Computed values

nickel carbide(11-20) surface [P6_322, #182], 9.0 Å thick layer by r2SCAN+rVV10 → WF 4.66 eV
Fe2AlB2 (iron aluminum boride) [P4/mbm, #127], (101) surface, 8.8 Å thick layer by DFT-PBEsol → WF 4.64 eV
Sr-Ag-In compound SrAg2In5, (010) surface slab, slab thickness of about 12 Å, indexed in the ordered cell, In atoms nearest the surface replaced with Pb by DFT-HSE06 → WF 3.66 eV
Hf-Pd-In compound HfPd5In4 [P4/mmm, #123], (110) surface, 4.7 Å thick layer by DFT-HSE06 → WF 4.32 eV
La-Ag compound La5Ag4 [C2/m, #12], (010) surface, 8.0 Å thick layer by DFT-HSE06 → WF 2.85 eV
LaCo4B4 (lanthanum cobalt boride) [P4_2/n, #86], (001) surface, 7.5 Å thick layer by HISS → WF 3.51 eV
ordered W0.5Mo0.5Si(110) surface [P4mm, #99], 13.4 Å thick layer by r2SCAN+SOC → WF 4.48 eV
BaMo3Te3 (barium molybdenum telluride), (0001) surface slab, thickness t ≈ 11 Å by optB88-vdW → WF 3.51 eV